Computed values

When In2CrTeO8 (space group Cmmm) is calculated with PET-OMat-S (machine-learned potential) (remark: without LO-TO splitting), the ω_max(Γ) is 729 1/cm.

We ran PBEsol on monoclinic Co₃Ge₄Ni (space group C2/m, No. 12) and found that its θD from elastic constants is 452.1 K.

We ran rMS-RPBEl on HfPdNiGa (space group F-43m) and found that its formation enthalpy is -0.66 eV/atom.

We ran r²SCAN on Pt3Cu2Zn3 (space group Immm) and found that its mean atomic volume is 13.6 Å³/atom.

When BaAgAlF6 (space group P312) (at 3 GPa) is calculated with PBEsol, the median optical excitation energy is 13.15 eV.

We ran r²SCAN on monoclinic O₈SiSn₂Zn₂ (space group C2/m, No. 12) and found that its formation enthalpy is -1.86 eV/atom.

When monoclinic Ba₂HfSb₄Zr (space group P2/m, No. 10) is calculated with SCAN+rVV10 (remark: doubtful: it includes the strain energy of another functional's geometry), the formation enthalpy is -0.86 eV/atom.

We ran BLYP on triclinic AgAlBr₃H (space group P1, No. 1) and found that its calculated smallest direct gap is 4.008 eV.